[hybrid DFT (HSE06)] monoclinic hafnium(IV) oxide, S incorporated on the O sublattice adjacent to Si incorporated on the Hf sublattice (SO–SiHf), q = -1, S = 1/2, 4-fold coordinated O site with a mean Hf–O distance of 2.20 Å, approximate C1 symmetry (remark: this charge is never the stable one): net spin on all the Hf atoms = 0.18 electrons, net spin on all the O atoms = 0.28 electrons, net spin on all the S atoms = 0.14 electrons, net spin on all the Si atoms = 0.40 electrons